Simulation summary

GGA-PBEsol gives Ba2SrO3 (Cmcm) (at 4.5 GPa) (remark: without LO-TO splitting) a highest optical phonon frequency at Γ of 468 1/cm.
GGA-PBEsol gives TaZnGaMg (I-4m2) (remark: without LO-TO splitting) a highest optical phonon frequency at Γ of 314 1/cm.
PET-OMAD-S (machine-learned potential) predicts that Ag2Si (Immm) (remark: without LO-TO splitting) has a highest optical phonon frequency at Γ of 180 1/cm.
r²SCAN+D3(BJ)-ATM predicts that AlGaSe5 (I-4) (at 0.5 GPa) (remark: without LO-TO splitting) has a highest optical phonon frequency at Γ of 388 1/cm.
PET-OMAD-S (machine-learned potential) gives TaSi4C3Ge2 (Cm) (remark: without LO-TO splitting) a highest optical phonon frequency at Γ of 852 1/cm.
N12 gives In3BN3P (P3m1) (-2% biaxial strain in the (11-20) plane) (remark: without LO-TO splitting) a highest optical phonon frequency at Γ of 979 1/cm.
SevenNet-l3i5 (machine-learned potential) gives HfCuAl (P-6m2) (remark: without LO-TO splitting) a highest optical phonon frequency at Γ of 311 1/cm.
r²SCAN gives ScLiSTe (R-3m) (remark: without LO-TO splitting) a highest optical phonon frequency at Γ of 336 1/cm.
GGA-PBEsol gives TiTa2Nb3 (P4/mmm) (+1.5% uniaxial strain along [110]) (remark: without LO-TO splitting) a highest optical phonon frequency at Γ of 210 1/cm.
GGA-PBEsol gives Ta3Nb2 (R-3m) (remark: without LO-TO splitting) a highest optical phonon frequency at Γ of 187 1/cm.
PET-MAD-S 1.6 (machine-learned potential) predicts that Ag2Al (C2/m) (remark: without LO-TO splitting) has a highest optical phonon frequency at Γ of 247 1/cm.
HSE predicts that ScGe2SbS5 (Cm) (remark: without LO-TO splitting) has a highest optical phonon frequency at Γ of 323 1/cm.
GGA-PBEsol predicts that D022 TaNi3 (I4/mmm) (+2.4% biaxial strain in the (100) plane) (remark: without LO-TO splitting) has a highest optical phonon frequency at Γ of 253 1/cm.
GGA-PBEsol gives Al2B5N6P (R3m) (remark: without LO-TO splitting) a highest optical phonon frequency at Γ of 1182 1/cm.
GGA-PBEsol gives CsMg2Cd2As3 (P4mm) (remark: without LO-TO splitting) a highest optical phonon frequency at Γ of 294 1/cm.
r²SCAN gives ordered Cd0.75Zn0.25Se0.75Te0.25 (Cm) (+0.75% uniaxial strain along [100]) (remark: without LO-TO splitting) a highest optical phonon frequency at Γ of 192 1/cm.
r²SCAN+D3(BJ)-ATM gives ordered Sn0.75Ge0.25O2 (P-4m2) (-1% biaxial strain in the (110) plane) (remark: without LO-TO splitting) a highest optical phonon frequency at Γ of 803 1/cm.
r²SCAN gives SrCdSi (P6_3/mmc) (remark: without LO-TO splitting) a highest optical phonon frequency at Γ of 275 1/cm.
r²SCAN gives beta-Ga2Se3 (Cc) (+4.5% biaxial strain in the (010) plane, other dimensions held) (remark: without LO-TO splitting) a highest optical phonon frequency at Γ of 271 1/cm.
PET-MAD-S 1.6 (machine-learned potential) gives TiVGe2Si2 (F222) (remark: without LO-TO splitting) a highest optical phonon frequency at Γ of 370 1/cm.
rVV10 gives HfZrPtSe6 (P3m1) (+1% biaxial strain in the (0001) plane, other dimensions held) (remark: without LO-TO splitting) a highest optical phonon frequency at Γ of 240 1/cm.
HSE predicts that WCu2 (P6/mmm) (on the lattice of TiCu2) (remark: without LO-TO splitting) has a highest optical phonon frequency at Γ of 237 1/cm.
PET-OMat-S (machine-learned potential) gives Ti6PtAs2 (P-62m) (remark: without LO-TO splitting) a highest optical phonon frequency at Γ of 304 1/cm.
HSE06+D3 gives TiSe2I2 (C2/m) (on the lattice of ZrSe2I2) (remark: without LO-TO splitting) a highest optical phonon frequency at Γ of 351 1/cm.
GGA-PBEsol gives MgCd2HgSe4 (I-42m) (+1.2% biaxial strain in the (001) plane) (remark: without LO-TO splitting) a highest optical phonon frequency at Γ of 272 1/cm.
HSE gives Zn3RhGa2 (Immm) (remark: without LO-TO splitting) a highest optical phonon frequency at Γ of 279 1/cm.
GGA-PBEsol gives ordered Ba3Mg0.5Zn0.5S4 (R32) (remark: without LO-TO splitting) a highest optical phonon frequency at Γ of 439 1/cm.
PET-OMat-S (machine-learned potential) gives Cs2ZnTiTe4 (I-42m) (remark: without LO-TO splitting) a highest optical phonon frequency at Γ of 257 1/cm.
r²SCAN gives ordered Rb0.5K0.5Cl (R-3m) (remark: without LO-TO splitting) a highest optical phonon frequency at Γ of 148 1/cm.
GGA-PBEsol gives Mg3Ti2 (R-3m) (on the lattice of Mg3Hf2) (remark: without LO-TO splitting) a highest optical phonon frequency at Γ of 281 1/cm.
HSE predicts that IrPdCuGa (F-43m) (at 5 GPa) (remark: without LO-TO splitting) has a highest optical phonon frequency at Γ of 226 1/cm.
HSE gives LaPdSi (P-6m2) (remark: without LO-TO splitting) a highest optical phonon frequency at Γ of 301 1/cm.